DFT results

According to harmonic transition-state theory on RPBE//rev-vdW-DF2, the reaction Si3H8* → SiH3SiH2SiH2* + H* on Si-terminated NiSi2(111) precovered with 5.2 CH2CHCH2 per nm² (1.15 nm² cell) (remark: the surface itself rearranges; the layer has a lower arrangement that the search missed; the search may have missed a lower arrangement of the layer; the barrier may be too low, as DFT didn't follow the whole path; the reactant is unbound in this method, so this means little) has a log₁₀ of the forward rate constant kf (s⁻¹) at 200 °C of -20.4, a log₁₀ of the forward rate constant kf (s⁻¹) at 300 °C of -14.8 and a log₁₀ of the forward rate constant kf (s⁻¹) at 400 °C of -10.8.
According to DFT (r2SCAN), a threefold-coordinated Ga with a dangling bond, bonded to two As and one O, near the interface of Al2O3 on the cation-terminated In0.5Ga0.5As(001) surface (0.5 Å into the In0.5Ga0.5As from interface 1, the upper cation-terminated (001) face of In0.5Ga0.5As against Al2O3, total charge -1, reaction: Ga-H → H in one of that atom's back bonds) (remark: one path at one site in one model; the bonds that change differ from those named; a carrier stays in the bands, so the reacting atoms have another charge; only H's modes are counted, with one too many at the saddle; not checked against measurements) has a zero-point energy of the transition state minus that of the reactant state, with hydrogen of -0.061 eV, a zero-point vibrational energy (ZPVE) correction to the forward barrier height, deuterium case of -0.043 eV, a ZPE correction to the reverse activation energy (H) of -0.045 eV, a zero-point shift of the backward barrier, ²H of -0.032 eV, a zero-point energy contribution to ΔE of reaction, with hydrogen of -0.016 eV and a zero-point energy correction to the reaction energy, with deuterium of -0.012 eV.
According to transition-state theory on HSE06-D3(BJ)//r2SCAN+rVV10 with a ωB97M-V cluster correction, the etch step (*N)SiCl3 + HCl(g) → *NH + SiCl4(g) (HCl breaking the last Si-N back bond; once the site has reacted with 2 HCl) on β-Si3N4(0001) surface with 6.0 Cl atoms and 6.0 NH groups per nm² (1.50 nm² slab model) (remark: r2SCAN+rVV10 missed its lab check on barriers; includes the strain of a crowded layer) has a log₁₀ of the barrier-crossing rate (s⁻¹ per free site) from the gas phase at 25 °C and 1 Torr of -19.7, a log₁₀ of the barrier-crossing rate (s⁻¹ per free site) from the gas phase at 250 °C and 1 Torr of -10.3, a log₁₀ of the barrier-crossing rate (s⁻¹ per free site) from the gas phase at 600 °C and 1 Torr of -5.2, a log10(k/s⁻¹) for barrier crossing from the adsorbed state at 25 °C of -13.4 and a log10(k/s⁻¹) for barrier crossing from the adsorbed state at 250 °C of -3.1.
At the hybrid DFT (HSE06) level, Cl on O's site in amorphous In-Ga oxide (In:Ga = 1:2) (Fermi level at the conduction band minimum, against ½Cl2 and ½O2) (remark: a learned potential made the glass; not checked against measurements) shows a site-to-site variation (standard deviation) of ΔHf for the defect with charge +1 of 0.64 eV.